First-principles data

Si (elemental silicon), complex formed by iron in an interstitial position and a zinc substitutional (Feᵢ–Zn_Si), charge 0, spin 2, about Cs symmetry, nucleus: Si with 4 Si at 2.36 to 2.41 Å and 1 Fe at 2.75 Å, 2.75 Å from the atom with the most spin
functional: PBEsol on HSE06 geometries
remark: the isotropic part lacks core polarization
isotropic hyperfine constant a(²⁹Si): -5.02 MHz
anisotropic ²⁹Si hyperfine constant b (A∥ = a + 2b): -1.18 MHz

surface reaction SiF₂I₂* → SiF₂I* + I* on the Si-terminated PtSi(011) surface (axes b < a < c)
functional: optB88-vdW//rev-vdW-DF2
remark: not checked against measurements
Δ_rE for separately adsorbed species: -1.47 eV

amorphous SiO₂ with a surface OH density of 4.1 nm⁻², etch step (*O)2SiF2 + HCl(g) + NH3(g) → (*O)SiClF2 + *OH + NH3(g) (HCl breaking the Si-O back bond, with NH3 as the proton's relay; once the site has reacted with 1 HF), at the Si atom initially bonded to two F (1.57, 1.58 Å) and two O (1.60, 1.61 Å), 1.61 Å bond cleaved, 1.45 nm² surface cell
functional: r2SCAN+rVV10
remark: one patch of a glass that a learned potential made; one site of one small amorphous model; the saddle covers only a later part of the step; the surface is metastable, as it has a lower form
out-of-plane dipole change per cell at the transition state (relative to the surface before reaction, positive outwards): -0.09 e Å

hydrolytic cleavage of the silicon–oxygen bond of the SiO₂ model compound Si(OH)₃-OSi(OH)₃ by H2O in an aqueous medium, extra explicit H2O: 3, medium: pure water, mechanism: associative
functional: ωB97M-V/SMD//B3LYP-D4
remark: this method missed its lab check
Gibbs free energy of the reactant complex relative to the separated reactants at 25 °C: 0.1 kJ/mol
free energy of the adduct intermediate relative to the isolated reactants at 25 °C: 82.0 kJ/mol
product-complex free energy at 25 °C, referenced to the free reactants: 14.9 kJ/mol

surface reaction CH₃C(O)₂CHC(CH₃)O(ads) → acac(ads) + O(ads) on Ru(101̄1), acac: acetylacetonate
functional: harmonic transition-state theory on RPBE//rev-vdW-DF2
200 °C forward rate constant, log10(k/s⁻¹): 11.8
300 °C forward rate constant, log10(k/s⁻¹): 12.1
400 °C forward rate constant, log10(k/s⁻¹): 12.3
lg(k_rev/s⁻¹) at 300 °C, site-normalised, unit coverages: 3.3

amorphous InGaZnO_x (In/Ga/Zn molar ratio 2/1/1), O atom (bonded to 2 Ga and 1 Zn; 3.02 Å from the defect) at an O vacancy holding one H (charge -1; as H on metal; the missing O was bonded to 2 In and 2 Zn; nearest metals Zn at 1.5 Å, Zn at 2.1 Å, In at 2.5 Å, In at 2.5 Å and In at 2.9 Å)
functional: DFT-r2SCAN
remark: not checked against measurements; a learned potential made the glass; it may ionize in a larger cell; metals trap two of the electrons, and in HSE06 such forms are almost never as stable as charge +1; includes a lasting rearrangement of the glass; without the cell's charged background, about 0.2 eV higher per unit of positive charge; with the core hole its sign may differ
O 1s binding energy shift without final-state effects, relative to the O average in the defect-free film: -0.21 eV
change in the atom's initial-state O 1s binding energy on introducing the defect: -0.29 eV

free-standing (010) slab of polar orthorhombic (Pca21) Hf₀.₅Zr₀.₅O₂ with 6 cation layers, c-axis polarization, plane-by-plane Hf/Zr alternation, top and bottom each with 1 × (2 Cl in place of one O) per 27 Å² cell
functional: r2SCAN+rVV10
remark: not checked against measurements
eff. coordination no., cation layer 1 from the surface, avg. of both faces: 6.2
eff. coordination no., cation layer 2 from the surface, avg. of both faces: 6.8
eff. coordination no., cation layer 3 from the surface, avg. of both faces: 6.8

CH₃CHCH₂_ads → CH₃CHCH_ads + H_ads on silicon-terminated CoSi₂(111)
functional: optB88-vdW//rev-vdW-DF2
remark: not checked against measurements
Δ_rE for separately adsorbed species: -0.34 eV

monoclinic hafnium(IV) oxide, sulfur on the oxygen site (S_O), O site with 3 Hf ligands, mean bond length 2.08 Å, net spin moment 0 μB when the charge is +4 and 1 μB when it is +3, metastable geometry at charge +3
functional: DFT-HSE06
remark: it has rearranged away from the named sites; the same atoms are lower as another defect; one charge is never the lowest (negative U); the carrier moves to other atoms on the way, and a lower barrier may exist; such barriers missed their lab check, and real ones can be far lower
ΔE_b for electron capture, q = +4 (classical, from potential energy curves along the configuration coordinate): 1.91 eV
ΔE_b for e⁻ capture (Marcus), initial charge state +4: 0.22 eV

InGaZnO₄ in the amorphous state, O atom (bonded to 1 In and 3 Zn; 2.77 Å from the defect) at interstitial H (charge -1; as H on metal; nearest metals In at 1.9 Å, Zn at 2.1 Å, Ga at 2.1 Å, Zn at 2.3 Å and In at 3.1 Å)
functional: DFT-r2SCAN
remark: such values missed their lab check; a learned potential made the glass; usually not the lowest form at this charge
¹⁷O QCC (C_Q): 3.20 MHz
electric field gradient asymmetry parameter: 0.56

Rh (elemental rhodium) in Fm3̄m, B step edge (close-packed, triangular microfacet) on the (111) face, unreconstructed, monatomic step, from vicinal (331), terrace width 5.4 Å
functional: RPBE on rescaled PBEsol geometries
remark: the same calculation in r2SCAN+rVV10 missed its lab check
step formation energy E_step per unit cell along the step: 414 meV
ledge energy per unit length: 152.3 meV/Å

interstitial H in amorphous In-Ga-Zn oxide (In:Ga:Zn = 3:2:1), mean over O sites bonded to 3 In + 1 Ga
functional: DFT-r2SCAN
remark: a learned potential made the glass; not checked against measurements
energy relative to the mean O site, charge state +1: 0.17 eV